We ran r²SCAN on O vacancy with added F near the amorphous Al2O3/amorphous In3GaZn2O8 interface (at a depth of 0.4 Å in amorphous Al2O3 from interface 2) (remark: one site in one model; shallow levels aren't counted; includes a wider rearrangement of the stack) and found that its Fermi-level-independent charge state in the band gap of amorphous In3GaZn2O8 is 1 e.

When the reaction Al(CF3COO)3* + 3 H* (on O) → Al vacancy holding 3 H + Al(CF3COO)3(g) at a top Al atom (originally bonded to 3 O) on bare α-Al2O3(0001) (1.37 nm² cell) is calculated with RPBE//r2SCAN+rVV10 (remark: not checked against measurements; a state may be metastable), the energy required for desorption of the etch product is 3.53 eV.